Calculated properties

* ZnInGeAs3 in Cm, (010) surface, 6.1 Å film: DFT-r2SCAN E_vac − E_VBM 5.14 eV